Simulation summary

Task: estimate the r²SCAN result for the (F_O + Si_Y) complex in cubic Y2O3 (charge -1, C1 symmetry, atom: the defect's Si, with 2 O as neighbours).
Answer: largest wavenumber from the one-atom partial Hessian (rest of the lattice frozen) 489 cm⁻¹, ν̃_E (intermediate-stiffness axis, all other atoms fixed) 430 cm⁻¹ and ν̃_E (softest axis, all other atoms fixed) 205 cm⁻¹

Q: What does HSE06 ΔSCF on r2SCAN+rVV10 geometries give for a surface O atom (bonded to H and 2 Zn; accepting an H bond from O; 0.2 Å above the adsorbate-free surface's top heavy atom) beside the adsorbed product of the step O-H* + SnMe(NMe2)3 → O-SnMe(NMe2)2* + HNMe2 on hydroxylated (0001) surface of wurtzite ZnO with 5.6 bridging OH groups per nm² (adsorbate coverage of 0.92 per nm²) (remark: its lab check passed, but had no case like this; the slab has an unscreened polarization field; the slab's own field lowers the top's lines by roughly 0.2 eV against the substrate's; the product may have lower forms)?
A: The O 1s core-level binding energy (CLBE, from the surface's pre-adsorption vacuum level, aligned to one measured peak) is 534.48 eV and the E_B(O 1s) − E_B(substrate O 1s) is 1.37 eV.

Q: What does rev-vdW-DF2//r2SCAN+rVV10 give for the reaction O-H* + Ga(tBu)3 → O-Ga(tBu)2* + isobutane (first ligand exchange) on hydroxyl-terminated β-Ga2O3(010), 5.8 terminal OH and 5.8 bridging OH per nm² (slab model with a 1.37 nm² lateral cell) (remark: not checked against measurements)?
A: The pre-reaction adsorption energy, negative when bound is -0.91 eV, the ΔE_rxn from the separated reactants to the separated products is -1.96 eV, the ΔE_rxn from the separated reactants to the separated products, at the most favourable site found is -2.16 eV, the reaction energy excluding product desorption (separated reactants to adsorbed products) is -2.24 eV and the E_des of the gaseous product is 0.29 eV.

Task: estimate the r²SCAN result for interstitial O near the interface of amorphous La2O3 on amorphous SiO2 (2.7 Å into the amorphous La2O3 from interface 1, bonded to 2 La + 1 O at charge 0, bonded to 3 La + 1 Si at charge -2) (remark: one site in one model; a metastable level in HSE06; includes a wider rearrangement of the stack; the defect moves or rebonds away from this site; not converged with the cell's size; the same calculation in HSE06 missed its lab check).
Answer: thermodynamic transition level ε(-1/-2) relative to the valence band maximum of amorphous La2O3 0.49 eV